Simulation summary

Formula	Symmetry	System	Theory	N(E) within ~0.4 eV of E_F [states/eV per atom]	DOS spin polarization near E_F [%]	Total magnetic moment per cell [μ_B]	max. atomic spin moment m_s [μ_B]
MnHfAs2	P-3m1	P substituting for As (next to 6 Hf), 6.25% P	mBEEF	0.352	-6.80	30.27	3.776